According to LAK on r2SCAN geometries, an O atom (bonded to 1 In and 2 Ga; 3.20 Å from the defect) at an O vacancy (charge 0; the missing O was bonded to 2 In and 2 Zn; nearest metals Zn at 1.4 Å, In at 1.8 Å, Zn at 2.3 Å, In at 3.1 Å and Zn at 3.2 Å) in amorphous In-Ga-Zn oxide (In:Ga:Zn = 1:3:2) (remark: such values missed their lab check; a learned potential made the glass) has a ¹⁷O quadrupole coupling C_Q (eQV_zz/h) of 4.11 MHz.